According to r2SCAN+rVV10, the reaction Si-CH3 + HCl → Si-Cl + CH4 of one molecule with one Si-CH3 bond in organosilicate glass (SiCOH) with CH3/Si = 1/3 (Si30C10O55H30 model) (before reaction, with the molecule adjacent to one 1.84 Å bond selected for low transition-state energy, the Si under attack bound to 3 O and 1 C, the leaving C to 3 H and 1 Si at 110°, 111° and 112° from the bond) (remark: the glass is a bond-switching model) has a Bader charge on the attacked Si atom of 3.15 e, a Bader charge on the leaving C atom of -0.78 e, an atoms-in-molecules (AIM) net charge of the molecule's chlorine of -0.35 e and a q_Bader(transferred H) of 0.34 e. According to rev-vdW-DF2, the reaction Ti(CH3CH(CH3)OH)N* → TiN* + CH3CH(CH3)OH* on N/Ti-terminated TiN(100) has a TS Ti···O distance (bond cleavage) of 3.34 Å, a magnitude of the imaginary vibrational wavenumber at the saddle point, slab kept rigid of 30 cm^-1, a net charge on the adsorbate at the saddle point (Bader partitioning) of -0.32 e and a ZPE correction to the forward barrier of -0.02 eV. According to r2SCAN+rVV10//rev-vdW-DF2, the Cl detachment step Al(N(CH3)2)2Cl(ad) → Al(N(CH3)2)2(ad) + Cl(ad) on the Al-terminated theta-CuAl2(001) slab (remark: the same calculation in rev-vdW-DF2 missed its lab check) has an intrinsic activation energy of the surface step, from the adsorbed reactant of 1.11 eV and an E_TS − E(gas-phase reactant) of -1.94 eV. At the scalar-relativistic ωB97M-V level, the Y–Ba pair (neutral atoms, isolated) (lowest state found, classical two-body scattering using the repulsive portion of V(R), COM collision energy) (remark: not checked against measurements) shows a momentum transfer cross-section σ_mt at a collision energy of 100 eV of 5.97 Å², a momentum transfer cross-section σ_mt at a collision energy of 300 eV of 3.64 Å², a momentum transfer cross-section σ_mt at a collision energy of 1000 eV of 1.93 Å² and a momentum transfer cross-section σ_mt at a collision energy of 3000 eV of 1.03 Å². At the r2SCAN level, a Ga atom (bonded to 4 O; 3.88 Å from the defect) at an O vacancy holding two H (charge +2; as one H on metal and a hydroxyl; the missing O was bonded to 3 In and 1 Zn; nearest metals In at 2.0 Å, In at 2.3 Å, In at 2.4 Å, Zn at 2.4 Å and Zn at 3.0 Å) in non-crystalline InGaZnO4 (remark: such values missed their lab check; a learned potential made the glass) shows a ⁷¹Ga quadrupolar coupling constant C_Q of -9.6 MHz and an asymmetry η_Q of the quadrupole coupling tensor of 0.66. According to RPBE on rescaled r2SCAN geometries, a free-standing 0.8 nm diameter [010] nanowire of orthorhombic NiSi (nickel silicide) (Pnma, orthorhombic) (14-atom Ni7Si7 repeat unit) (remark: not checked against measurements; partly reconstructed from the ideal cut) has a formation energy per atom relative to the parent bulk crystal at 0 K of 0.635 eV atom⁻¹ and an excess energy normalized by the nominal surface area at 0 K of 1.65 J/m2. According to HSE06 ΔSCF on r2SCAN+rVV10 geometries, a Cl atom (in C3H7Cl2Si; bonded to Si; one of 2 alike) of reacted Si(nPr)Cl3 (split into C3H7Cl2Si (on O) and Cl (with no bond to the surface)) on amorphous Al2O3 with 7.2 OH groups/nm² (areal coverage of 0.90 per square nanometer) (remark: not checked against measurements; one small patch, and a learned potential made the glass; the surface is metastable, as it has a lower form; other products may be lower) has a core-level Cl 2p3/2 binding-energy shift (relative to Cl bonded to Si in gaseous Si(nPr)Cl3) of -0.84 eV. At the HSE06 ΔSCF on r2SCAN+rVV10 geometries level, a C atom (in a molecule with no bond to the surface; bonded to 2 O and C) of intact adsorbed tBuCOOH on amorphous SiO2 with 4.1 OH groups/nm² (areal coverage of 0.69 per square nanometer) (remark: not checked against measurements; one small patch, and a learned potential made the glass; the surface is metastable, as it has a lower form; less sure, as electrons probably drifted into a level that the hole pulls down) shows a core-level C 1s binding-energy shift (relative to C bonded to 2 O and C in gaseous tBuCOOH) of 0.16 eV. At the r2SCAN on r2SCAN+rVV10 geometries level, an S atom (bonded to H and C, and to Al of the surface) of intact adsorbed EtSH on bare AlN(10-10) surface (areal coverage of 1.08 per square nanometer) (remark: at best metastable, as a reacted form is lower) shows an initial-state Bader charge of S (no core hole) of -0.19 e, a final-state partial charge on S from Bader analysis, including the charge of the core hole of -0.18 e and a number of electrons gained by the adsorbate on core-hole formation from Bader analysis, which overestimates the charge transfer of 0.22. According to HSE06 on r2SCAN geometries, a Ga atom (bonded to 4 O; 2.40 Å from the defect) at an O vacancy holding two H (charge +2; as one H on metal and a hydroxyl; the missing O was bonded to 2 Ga and 1 Zn; nearest metals Ga at 1.8 Å, Ga at 1.9 Å, Zn at 2.1 Å, Ga at 2.5 Å and Ga at 3.7 Å) in In-Ga-Zn oxide (amorphous, 2:1:1 metal atomic ratio) (remark: such values missed their lab check; a learned potential made the glass) has a ⁷¹Ga quadrupolar coupling constant C_Q of -11.5 MHz. According to ωB97M-V//ωB97X-D3(BJ), the reactant complex of the gas-phase insertion Pt(CH3)2(cod) + SiCl2 → Pt(SiCl2CH3)(CH3)(cod) (singlet; cod: 1,5-cyclooctadiene) (remark: not checked against measurements) has a ΔH(298 K) relative to separated reactants of -55.1 kJ/mol. At the r2SCAN+rVV10 level, a single Ir adatom at a B-type step on Ir(111) with Mg in every other edge site (remark: this method missed its lab check on barriers; the adatom is metastable, as it's lower once it enters or rearranges the surface; the program warned about an electronic state; the added element's arrangement is assumed) shows a downhill exchange barrier at the step, from the upper edge of 0.439 eV and an ESB for descent by exchange (descent transition state relative to terrace transition state) of -0.278 eV. According to DD-RSH-CAM, the Fe_{Al} defect in B3 AlAs (remark: this method missed its lab check on levels) has a full width at half maximum of the emission band at 300 K for electron capture at charge 0 of 0.22 eV. According to B2GP-PLYP-D3(BJ)//ωB97X-D3(BJ), gaseous Nb(OMe)2 (name: dimethoxoniobium) (remark: the doublet is spin-contaminated, so the true gap may differ much) has an electronic energy of the S = 1/2 state relative to the S = 3/2 state of 0.49 eV. According to HSE06, an N vacancy near the Si3N4/GaN interface, polar faces of GaN (6.0 Å deep in GaN from interface 2, the N-polar (000-1) face of GaN in contact with Si3N4, 4-fold Ga coordinated) (remark: one site in one model; a metastable level; this method missed its lab check) has a (+3/+2) charge transition level above the VBM of GaN of 0.34 eV, an E_C − E_t (+3/+2, GaN) of 2.87 eV, a defect level (+3/+2) above E_V of a-Si3N4 of 0.10 eV, a thermodynamic transition level (+3/+2), energy below the conduction band minimum of amorphous Si3N4 of 4.34 eV, a (+2/+1) charge transition level above the VBM of GaN of 0.30 eV and an E_C − E_t (+2/+1, GaN) of 2.91 eV. According to HSE06+rVV10 on r2SCAN+rVV10 geometries, one Pd atom on free-standing pristine monolayer InSe (remark: not checked against measurements; a trap on the path costs more to leave) has a permeation barrier across the sheet, referenced to the landing site of 0.29 eV.